Calculations on an F atom (in F2Si; bonded to Si; one of 2 alike) of reacted SiF2 (turned into CH3F2Si (with CH3 from the slab, on Si)) on α-cristobalite SiO2(101) with 2.4 OSiMe3 and 2.4 OH per nm² (coverage 0.61 per nm²) with r²SCAN+rVV10 (remark: one of several forms of this termination; other products may be lower) yield a bond length d(F-Si) of 1.60 Å and a height relative to the topmost heavy atom of the surface before adsorption of 0.3 Å.